Computed values

* WTiS4 [Imma, no. 74], at 10 GPa: DFT (r2SCAN) lattice constant a 6.423 Å, lattice constant b 6.713 Å, lattice constant c 9.246 Å, density 5.997 g/cm³, mean distance to the nearest neighbour 2.380 Å, shortest distance from S to its first shell of neighbours 2.379 Å
* γ′-Ni3Al: DFT (PBEsol) lattice constant a 3.519 Å, density 7.739 g/cm³, mean distance to the nearest neighbour 2.488 Å, shortest distance from Ni to its first shell of neighbours 2.488 Å, longest distance from Ni to its first shell of neighbours 2.488 Å [experiment: a = 3.568 Å (L12), density = 7.5 g/cm³]
* AlGaP2 [P3m1], +2% biaxial strain in the (0001) plane: PBE+D4 hole mass (harmonic mean over directions) 0.276 m_e
* In8TeSSe6 [Cm, no. 8]: r²SCAN+D3(BJ) lattice constant a 34.69 Å, lattice constant b 4.043 Å, lattice constant c 6.991 Å, density 5.365 g/cm³, mean distance to the nearest neighbour 2.636 Å, β of the conventional cell 101.6 °
* hexagonal Na3P: PW91 (remark: without LO-TO splitting) highest zone-center phonon frequency 214 cm⁻¹
* Hf3ZrO8 [P-42m, no. 111]: PET-MAD-S 1.6 (machine-learned potential) volume 11.2 Å³ per atom
* rhombohedral Bi, +4.5% shear strain between [0001] and [11-20]: PET-OMat-S (machine-learned potential) energy relative to the unstrained cell 1.746 meV/atom, shear stress 0.275 GPa
* MoPtS4 [P2/m, no. 10]: DFT (LDA) density of states within about 0.2 eV of the Fermi level 0.558 states/eV per atom
* Mg4Zn3O7 [R-3m, no. 166], +2.25% uniaxial strain along [0001]: DFT (LDA) hole mass (harmonic mean over directions) 1.163 m_e
* MgMnSe2 [P-4m2, no. 115], at 1.5 GPa: PBE+U net magnetic moment 0.00 μB per atom
* B2 AlNi [Pm-3m, no. 221], +1.5% biaxial strain in the (111) plane: EAM (force field) lowest optical phonon at the zone centre (negative if imaginary) 303.3 cm⁻¹
* Mg6Se5Te [R3, no. 146]: PET-OMAD-S (machine-learned potential) bulk modulus 42 GPa
* MgO, -1.5% uniaxial strain along [111]: PBEsol+D3(BJ) mean electron effective mass 0.35 electron masses
* MgGeN2 [P3m1], +0.8% uniaxial strain along [0001]: hybrid DFT (HSE06) (remark: doubtful: it includes the strain energy of another functional's geometry) energy relative to the unstrained cell 2.491 meV/atom
* Ba2AlTaO6 [P4/mmm]: DFT (PBE) formation energy -2.98 eV per atom
* Sc3Y2AlN6 [P3m1, no. 156]: DFT (PBE) hole mass (harmonic mean over directions) 0.494 m_e
* GeSi5 [P3m1, no. 156]: PET-OMat-S (machine-learned potential) bulk modulus 82 GPa
* anatase-type SnO2: DFT (LDA) lowest optical phonon at the zone centre (negative if imaginary) 149.3 cm⁻¹
* AgCuCl2 [P3m1, no. 156], at 6 GPa: GFN1-xTB (tight binding) (remark: without LO-TO splitting) highest zone-center phonon frequency 325 cm⁻¹
* Ni4In7Sb [R3m], +1.2% biaxial strain in the (0001) plane: DFT (PBE) density of states within about 0.4 eV of the Fermi level 0.465 states/eV per atom, energy relative to the unstrained cell 1.850 meV/atom, mean in-plane stress, positive in tension 1.302 GPa
* PbSn4Se5 [I4/mmm, no. 139], +1.2% biaxial strain in the (001) plane: DFT (r2SCAN) volume 28.3 Å³ per atom
* TiWGe [P-62m], -1% biaxial strain in the (11-20) plane: DFT (r2SCAN) density of states within about 0.2 eV of the Fermi level 0.752 states/eV per atom, energy relative to the unstrained cell 2.681 meV/atom, mean in-plane stress, positive in tension -2.663 GPa
* SiGe [P6_3/mmc, no. 194]: PET-MAD-S 1.6 (machine-learned potential) volume 17.7 Å³ per atom
* Cd2Sn2GeO8 [C2/m]: DFT (PBEsol) (remark: doubtful) hole mass (harmonic mean over directions) 1.272 m_e